Simulation summary

C2H5 adlayer on the Al-terminated γ-TiAl(110) surface, slab cell with a surface area of 1.37 nm² by r²SCAN+rVV10//rev-vdW-DF2 (remark: not checked against measurements; the surface itself rearranges; at best metastable in rev-vdW-DF2; may be far too high, as forms that rebuild the surface were set aside; the slab's lower magnetic state isn't used) → adlayer formation energy per adsorbate at 9.5/nm², with gaseous CH4 and H2 as reference states 1.95 eV
CH3O-covered Mo(111), slab cell with a surface area of 1.2 nm² by optB88-vdW//rev-vdW-DF2 → E_f/adsorbate (mean) at 0.8 per nm², gas references CH4, H2O and H2 -0.39 eV, E_f/adsorbate (mean) at 3.3 per nm², gas references CH4, H2O and H2 -0.45 eV, E_f/adsorbate (mean) at 5.8 per nm², gas references CH4, H2O and H2 -0.49 eV, E_f/adsorbate (mean) at 6.7 per nm², gas references CH4, H2O and H2 -0.48 eV, E_f/adsorbate (mean) at 8.3 per nm², gas references CH4, H2O and H2 -0.41 eV, E_f/adsorbate (mean) at 10.0 per nm², gas references CH4, H2O and H2 -0.18 eV
an adlayer of acac on Al-terminated RuAl(100), 1.07 nm² cell, acac: acetylacetonate by RPBE//rev-vdW-DF2 (remark: not checked against measurements; a forced packing, past saturation) → E_f/adsorbate (mean) at 5.6 per nm², gas references CH4, H2O and H2 6.71 eV
C2H5-covered Cu(111), slab cell with a surface area of 0.9 nm² by r²SCAN+rVV10//rev-vdW-DF2 → adlayer formation energy per adsorbate at 7.8/nm², with gaseous CH4 and H2 as reference states 1.82 eV, adlayer formation energy per adsorbate at 8.9/nm², with gaseous CH4 and H2 as reference states 2.13 eV, adlayer formation energy per adsorbate at 10.0/nm², with gaseous CH4 and H2 as reference states 2.29 eV
an adlayer of atomic F on Rh(211), 1.07 nm² cell by RPBE//rev-vdW-DF2 → adsorbate formation energy averaged over the layer, 0.9 nm⁻², with the chemical potential set by F2(g) -2.87 eV, adsorbate formation energy averaged over the layer, 3.7 nm⁻², with the chemical potential set by F2(g) -2.72 eV, adsorbate formation energy averaged over the layer, 5.6 nm⁻², with the chemical potential set by F2(g) -2.53 eV, adsorbate formation energy averaged over the layer, 7.5 nm⁻², with the chemical potential set by F2(g) -2.42 eV, adsorbate formation energy averaged over the layer, 9.4 nm⁻², with the chemical potential set by F2(g) -2.31 eV, adsorbate formation energy averaged over the layer, 13.1 nm⁻², with the chemical potential set by F2(g) -2.06 eV
Ir(111) with an adlayer of O atoms, slab cell with a surface area of 1.03 nm² by optB88-vdW//rev-vdW-DF2 (remark: the surface itself rearranges) → adsorbate formation energy averaged over the layer, 15.5 nm⁻², with the chemical potential set by O2(g) -1.17 eV
SiH3/CoSi(100), Co/Si-terminated surface, slab cell with a surface area of 1.17 nm² by rev-vdW-DF2 (remark: not checked against measurements) → adlayer formation energy per adsorbate at 6.8/nm², with gaseous SiH4 and H2 as reference states -0.86 eV, adlayer formation energy per adsorbate at 8.5/nm², with gaseous SiH4 and H2 as reference states -0.51 eV
atomic Ir overlayer on Si-terminated IrSi(011), with axes b < a < c, slab cell with a surface area of 1.57 nm² by rev-vdW-DF2 (remark: not checked against measurements) → average formation energy per adsorbate at a coverage of 0.6 nm⁻², relative to bulk Ir 1.20 eV, average formation energy per adsorbate at a coverage of 17.8 nm⁻², relative to bulk Ir 0.50 eV, average formation energy per adsorbate at a coverage of 19.1 nm⁻², relative to bulk Ir 0.51 eV
adlayer of iPr-amd on Co/Si-terminated CoSi2(110), 1.62 nm² cell, iPr-amd: N,N'-diisopropylacetamidinate by optB88-vdW//rev-vdW-DF2 (remark: not checked against measurements; a forced packing, past saturation) → E_f/adsorbate (mean) at 2.5 per nm², gas references CH4, NH3 and H2 6.13 eV
Br overlayer of adatoms on Al-terminated Al3Ta(110), slab cell with a surface area of 1.4 nm² by RPBE//rev-vdW-DF2 (remark: not checked against measurements; the surface itself rearranges; may be far too high, as forms that rebuild the surface were set aside) → adsorbate formation energy averaged over the layer, 7.9 nm⁻², with the chemical potential set by Br2(g) -1.49 eV, adsorbate formation energy averaged over the layer, 8.6 nm⁻², with the chemical potential set by Br2(g) -1.38 eV, adsorbate formation energy averaged over the layer, 10.0 nm⁻², with the chemical potential set by Br2(g) -1.17 eV
SiH3-covered W(110), slab cell with a surface area of 1.14 nm² by rev-vdW-DF2 → adlayer formation energy per adsorbate at 0.9/nm², with gaseous SiH4 and H2 as reference states -2.32 eV, adlayer formation energy per adsorbate at 3.5/nm², with gaseous SiH4 and H2 as reference states -2.50 eV, adlayer formation energy per adsorbate at 4.4/nm², with gaseous SiH4 and H2 as reference states -2.42 eV
H overlayer of adatoms on Al-terminated Al3Ti(110), slab cell with a surface area of 1.4 nm² by optB88-vdW//rev-vdW-DF2 (remark: not checked against measurements) → adsorbate formation energy averaged over the layer, 0.7 nm⁻², with the chemical potential set by H2(g) -0.14 eV, adsorbate formation energy averaged over the layer, 4.3 nm⁻², with the chemical potential set by H2(g) -0.12 eV, adsorbate formation energy averaged over the layer, 6.4 nm⁻², with the chemical potential set by H2(g) -0.12 eV, adsorbate formation energy averaged over the layer, 8.6 nm⁻², with the chemical potential set by H2(g) -0.12 eV, adsorbate formation energy averaged over the layer, 10.7 nm⁻², with the chemical potential set by H2(g) -0.11 eV, adsorbate formation energy averaged over the layer, 12.9 nm⁻², with the chemical potential set by H2(g) -0.11 eV
OH/HfN(100), Hf/N-terminated surface, slab cell with a surface area of 1.03 nm² by optB88-vdW//rev-vdW-DF2 (remark: not checked against measurements; the surface itself rearranges; lies above a mixture of thinner and denser layers in rev-vdW-DF2; the program warned about an electronic state) → adlayer formation energy per adsorbate at 10.7/nm², with gaseous H2O and H2 as reference states -1.89 eV
adsorbate layer of OH on NiSi2(111) with Si termination, slab cell with a surface area of 1.15 nm² by r²SCAN+rVV10//rev-vdW-DF2 (remark: not checked against measurements) → adlayer formation energy per adsorbate at 0.9/nm², with gaseous H2O and H2 as reference states -1.29 eV, adlayer formation energy per adsorbate at 3.5/nm², with gaseous H2O and H2 as reference states -1.26 eV, adlayer formation energy per adsorbate at 5.2/nm², with gaseous H2O and H2 as reference states -1.20 eV, adlayer formation energy per adsorbate at 7.8/nm², with gaseous H2O and H2 as reference states -1.15 eV
NH2-covered Ru(0001), slab cell with a surface area of 1.02 nm² by RPBE//rev-vdW-DF2 → adlayer formation energy per adsorbate at 13.8/nm², with gaseous NH3 and H2 as reference states 0.62 eV, adlayer formation energy per adsorbate at 15.7/nm², with gaseous NH3 and H2 as reference states 1.02 eV
adlayer of atomic Ti on Si/Ti-terminated C54-TiSi2(131) (axes a < b < c), slab cell with a surface area of 1.11 nm² by optB88-vdW//rev-vdW-DF2 (remark: not checked against measurements; the program warned about an electronic state) → average formation energy per adsorbate at a coverage of 16.3 nm⁻², relative to bulk Ti 0.10 eV
NH adlayer on the Ni-terminated δ-Ni2Si(100) surface (lattice parameters b < a < c), slab cell with a surface area of 1.05 nm² by rev-vdW-DF2 (remark: not checked against measurements; the surface itself rearranges; lies above a mixture of thinner and denser layers in rev-vdW-DF2) → adlayer formation energy per adsorbate at 9.6/nm², with gaseous NH3 and H2 as reference states 0.38 eV
an adlayer of SiH3 on Sc/Si-terminated ScSi(010) (axes c < a < b), 1.16 nm² cell by rev-vdW-DF2 (remark: not checked against measurements) → adlayer formation energy per adsorbate at 0.9/nm², with gaseous SiH4 and H2 as reference states -0.97 eV, adlayer formation energy per adsorbate at 1.7/nm², with gaseous SiH4 and H2 as reference states -0.91 eV, adlayer formation energy per adsorbate at 2.6/nm², with gaseous SiH4 and H2 as reference states -0.87 eV, adlayer formation energy per adsorbate at 3.4/nm², with gaseous SiH4 and H2 as reference states -0.85 eV, adlayer formation energy per adsorbate at 4.3/nm², with gaseous SiH4 and H2 as reference states -0.82 eV, adlayer formation energy per adsorbate at 5.2/nm², with gaseous SiH4 and H2 as reference states -0.77 eV
adsorbate layer of SiF on TaSi2(10-12) with Si termination, slab cell with a surface area of 1.53 nm² by RPBE//rev-vdW-DF2 (remark: not checked against measurements) → E_f/adsorbate (mean) at 0.7 per nm², gas references HF, SiH4 and H2 -1.31 eV, E_f/adsorbate (mean) at 2.0 per nm², gas references HF, SiH4 and H2 -1.35 eV, E_f/adsorbate (mean) at 3.9 per nm², gas references HF, SiH4 and H2 -1.34 eV, E_f/adsorbate (mean) at 7.9 per nm², gas references HF, SiH4 and H2 -1.11 eV, E_f/adsorbate (mean) at 9.8 per nm², gas references HF, SiH4 and H2 -0.90 eV
SiF adsorbed on Si-terminated tetragonal WSi2(112), slab cell with a surface area of 1.24 nm² by r²SCAN+rVV10//rev-vdW-DF2 (remark: not checked against measurements; the surface itself rearranges) → E_f/adsorbate (mean) at 4.8 per nm², gas references HF, SiH4 and H2 -1.48 eV, E_f/adsorbate (mean) at 8.0 per nm², gas references HF, SiH4 and H2 -1.41 eV, E_f/adsorbate (mean) at 11.3 per nm², gas references HF, SiH4 and H2 -1.26 eV
Ni(111) with an adlayer of O atoms, slab cell with a surface area of 0.85 nm² by rev-vdW-DF2 (remark: not checked against measurements) → adsorbate formation energy averaged over the layer, 15.3 nm⁻², with the chemical potential set by O2(g) -1.48 eV, adsorbate formation energy averaged over the layer, 16.5 nm⁻², with the chemical potential set by O2(g) -1.31 eV
SiCl adsorbed on Ru/Si-terminated CsCl-type RuSi(110), slab cell with a surface area of 0.97 nm² by optB88-vdW//rev-vdW-DF2 (remark: not checked against measurements; the surface itself rearranges) → E_f/adsorbate (mean) at 12.3 per nm², gas references SiH4, HCl and H2 -0.49 eV
layer of adsorbed OH on Si-terminated ZrSi2(021) (lattice parameters c < a < b), slab cell with a surface area of 0.92 nm² by rev-vdW-DF2 (remark: not checked against measurements) → adlayer formation energy per adsorbate at 1.1/nm², with gaseous H2O and H2 as reference states -1.46 eV, adlayer formation energy per adsorbate at 4.4/nm², with gaseous H2O and H2 as reference states -1.26 eV
layer of Ni adatoms on the Ni/Si-terminated (111) surface of NiSi, slab cell with a surface area of 1.16 nm² by optB88-vdW//rev-vdW-DF2 (remark: not checked against measurements; the surface itself rearranges; lies above a mixture of thinner and denser layers in rev-vdW-DF2; may be far too high, as forms that rebuild the surface were set aside) → average formation energy per adsorbate at a coverage of 13.0 nm⁻², relative to bulk Ni -0.04 eV
CN/Al3Sc(111), Al/Sc-terminated surface, slab cell with a surface area of 1.16 nm² by rev-vdW-DF2 (remark: not checked against measurements; lies above a mixture of thinner and denser layers in rev-vdW-DF2) → E_f/adsorbate (mean) at 3.4 per nm², gas references CH4, NH3 and H2 2.11 eV
N(CH3)2-covered Si-terminated PtSi(011) (cell axes b < a < c), slab cell with a surface area of 1.58 nm² by r²SCAN+rVV10//rev-vdW-DF2 (remark: not checked against measurements; the surface itself rearranges; a forced packing, past saturation) → E_f/adsorbate (mean) at 6.3 per nm², gas references CH4, NH3 and H2 1.35 eV, E_f/adsorbate (mean) at 7.6 per nm², gas references CH4, NH3 and H2 2.19 eV
adsorbate layer of SiH3 on NbSi2(10-12) with Si termination, slab cell with a surface area of 1.53 nm² by rev-vdW-DF2 (remark: not checked against measurements; the surface itself rearranges; at best metastable in rev-vdW-DF2) → adlayer formation energy per adsorbate at 8.5/nm², with gaseous SiH4 and H2 as reference states -0.40 eV
an adlayer of atomic O on Si-terminated HfSi(210) (axes b < c < a), 1.07 nm² cell by rev-vdW-DF2 (remark: not checked against measurements) → adsorbate formation energy averaged over the layer, 13.1 nm⁻², with the chemical potential set by O2(g) -3.98 eV, adsorbate formation energy averaged over the layer, 15.0 nm⁻², with the chemical potential set by O2(g) -3.94 eV
CH3O adlayer/β-Mo2N(001) (Mo/N-terminated), slab cell with a surface area of 1.08 nm² by rev-vdW-DF2 (remark: not checked against measurements; the surface itself rearranges; a forced packing, past saturation) → E_f/adsorbate (mean) at 12.0 per nm², gas references CH4, H2O and H2 0.75 eV, E_f/adsorbate (mean) at 13.0 per nm², gas references CH4, H2O and H2 1.09 eV
NH2(ads) on θ-phase CuAl2(001), Al termination, slab cell with a surface area of 1.46 nm² by RPBE//rev-vdW-DF2 (remark: not checked against measurements) → adlayer formation energy per adsorbate at 0.7/nm², with gaseous NH3 and H2 as reference states -0.85 eV, adlayer formation energy per adsorbate at 2.7/nm², with gaseous NH3 and H2 as reference states -0.75 eV, adlayer formation energy per adsorbate at 5.5/nm², with gaseous NH3 and H2 as reference states -0.62 eV
adsorbate layer of CH3O on Mo3Si(110) with Si termination, slab cell with a surface area of 1.35 nm² by r²SCAN+rVV10//rev-vdW-DF2 (remark: not checked against measurements; the surface itself rearranges) → E_f/adsorbate (mean) at 11.8 per nm², gas references CH4, H2O and H2 0.81 eV
O-adatom-covered hexagonal MoSi2(10-11) (Si-terminated), slab cell with a surface area of 1.07 nm² by rev-vdW-DF2 (remark: not checked against measurements; the surface itself rearranges; at best metastable in rev-vdW-DF2; lies above a mixture of thinner and denser layers in rev-vdW-DF2; may be far too high, as forms that rebuild the surface were set aside) → adsorbate formation energy averaged over the layer, 16.9 nm⁻², with the chemical potential set by O2(g) -3.54 eV